DFT results

SevenNet-0 (machine-learned potential) predicts that In<sub>Ge</sub> in Ge<sub>3</sub>Si<sub>3</sub>N<sub>8</sub> (space group P-6, #174) (1/6 substitution) has a substitutional energy of 2.68 eV.

DFT-PBE predicts that Pb<sub>3</sub>SnTe<sub>3</sub>S (space group P4/mmm, #123) has a theoretical density of 7.237 g/cc, a mean nearest-neighbour distance of 3.103 Å, an a-axis lattice constant of 4.550 Å, a cell length c of 12.80 Å, a mean S–neighbor distance (6 nearest neighbors) of 3.142 Å and a mean Te–neighbor distance (6 nearest neighbors) of 3.236 Å.

PW91 predicts that Sc substituting for Y (18-fold site) in YNi4B (space group P6/mmm) (16.7% Sc) has a DOS within ~0.4 eV of E<sub>F</sub> of 0.560 states/eV per atom.

DFT-PBEsol gives a slab model of the (10-10) surface of GaN (gallium(III) nitride) (ca. 14 Å thick, outermost gallium exchanged for aluminum) a calculated direct gap E<sub>g</sub>,dir of 1.822 eV.

vdW-DF-cx predicts that TiSnF<sub>8</sub> (space group Cmmm, #65) has a mean atomic volume of 13.1 Å³/atom.

DFT (r2SCAN) predicts that CoNiGeSi(010) (space group Pmn2<sub>1</sub>, #31) (5.3 Å thick layer) has a WF of 4.79 eV.

DFT (LDA) predicts that the (110) surface of zinc-blende AlP (space group F-43m) (7.8 Å film) has an electron affinity (EA) of 4.60 eV.

DFT (LDA) gives the (001) surface of rock-salt TiN (space group Fm-3m) (4.2 Å film) an E<sub>surf</sub> of 1.77 J/m^2.